Calculated properties

Calculations on orthorhombic VTi$_2$O$_4$ (space group Fdd2) (absolute temperature 600 K) with r2SCAN+U yield a median phonon mean free path for heat conduction of 16 nm, a median group velocity of heat-carrying phonons of 4.0 km/s and a τ$_{median}$ of heat-conducting phonons of 3.7 ps.
Calculations on zincblende GaP (absolute temperature 300 K) with r2SCAN meta-GGA yield a median phonon mean free path for heat conduction of 730 nm, a median group velocity of heat-carrying phonons of 3.2 km/s and a τ$_{median}$ of heat-conducting phonons of 190 ps.
Calculations on trigonal IrFeMgO$_6$ (space group P-31c) (absolute temperature 300 K) with r2SCAN+U yield a median phonon mean free path for heat conduction of 38 nm, a median group velocity of heat-carrying phonons of 3.1 km/s and a τ$_{median}$ of heat-conducting phonons of 10 ps.
With r2SCAN meta-GGA, we obtain for LiMgN (space group Pnma) (at 600 K) a median phonon mean free path for heat conduction of 8.3 nm, a median group velocity of heat-carrying phonons of 5.4 km/s and a τ$_{median}$ of heat-conducting phonons of 1.2 ps.